Computed values

compound, symmetry, system, functional, remark, ΔE_f [eV]
InGa₂P₂As, P3m1, "neutral P vacancy (site 1 of 4), vs. pure elements, 36 atoms/cell", LDA, doubtful: it includes the strain energy of another functional's geometry, 3.46
Ti₃Nb₂Ru₆Al, Pmm2, "neutral Nb vacancy (site 1 of 2), vs. pure elements, 24 atoms/cell", PET-OMat-S (machine-learned potential), -, 2.27
Mg7Sc, I4/mmm, "neutral Sc vacancy, 72-atom cell, Mg-rich", PBEsol, -, 1.14
Sn₃GeSi₈, P3m1, "neutral Si vacancy (site 3 of 8), vs. pure elements, 48 atoms/cell", LDA, doubtful: it includes the strain energy of another functional's geometry, 1.69
MnFe₅CoNi, Immm, "neutral H interstitial, vs. pure elements, 32 atoms/cell", PET-OMat-S (machine-learned potential), -, 0.28
Sc₅SiS₅, C2/m, "neutral Sc vacancy (site 3 of 3), vs. pure elements, 44 atoms/cell", LDA, doubtful: it includes the strain energy of another functional's geometry, 4.94
Rb₅NaO₂Te, P4/mmm, "neutral Te vacancy, vs. pure elements, 36 atoms/cell", AM05, doubtful: it includes the strain energy of another functional's geometry, 3.29
Cs₂SiH₆, Fm3̄m, "neutral Si vacancy, vs. pure elements, 36 atoms/cell", r2SCAN, -, 2.25
CdZn3Se2Te2, R3m, "neutral Te-on-Cd antisite, 32-atom cell, from the pure elements", HSE06, -, 3.08
La₂CoPdC, P4/mmm, "neutral La vacancy, vs. pure elements, 30 atoms/cell", r2SCAN, -, 2.91
Sr₃Zn₃Al, P1̄, "neutral Zn vacancy (next to 1 Al and 1 Zn), vs. pure elements, 28 atoms/cell", PBEsol, -, 0.72
Na₂PtTe₂, Cmc2₁, "neutral Te vacancy (7-fold site), vs. pure elements, 30 atoms/cell", HSE06, doubtful: it includes the strain energy of another functional's geometry, 2.72
SrY₂Te₄, P2/m, "neutral Y vacancy (site 2 of 2), vs. pure elements, 28 atoms/cell", mBEEF, doubtful: it includes the strain energy of another functional's geometry, 7.01
La₄Cu₃S₄O₄, Fmm2, "neutral Cu vacancy (site 1 of 2), vs. pure elements, 30 atoms/cell", MACE-MPA-0 (machine-learned potential), -, 0.90
Ti2WMoS8, Pmm2, "neutral Mo-on-Ti antisite (site 1 of 2), 24-atom cell, from the pure elements", rVV10, -, 0.76
ScPd2Pb, Fm-3m, "neutral Sc-on-Pd antisite, 32-atom cell, from the pure elements", r2SCAN, -, 0.77